{"compound": "Rb2MnI5Br", "space_group": "I4mm", "method": "r²SCAN", "density of states N(E) averaged over approximately EF ± 0.2 eV [states/eV per atom]": 0.310, "spin polarization near the Fermi level [%]": 35.24, "maximum local spin moment [Bohr magnetons]": 3.643}